r2SCAN ΔSCF on r2SCAN+rVV10 geometries gives a surface Ru atom (bonded to H and 9 Ru, and to C of the adsorbate; 0.1 Å above the adsorbate-free surface's top heavy atom) beside reacted HCOOH (split into CHO2 (on Ru) and H (on Ru)) on clean Ru(0001) (adsorbate coverage of 0.99 per nm²) (remark: other products may be lower) a Ru 3d5/2 core-level binding energy (CLBE, Fermi-level reference, aligned to one measured peak) of 279.84 eV, a ruthenium 3d5/2 core-electron binding energy shift (ΔCEBE) from the same level in the substrate of -0.16 eV, an initial-state part of BE(Ru 3d5/2) − BE(substrate Ru 3d5/2) of -0.20 eV and a final-state contribution to the Ru 3d5/2 core-level shift relative to the substrate peak of 0.04 eV.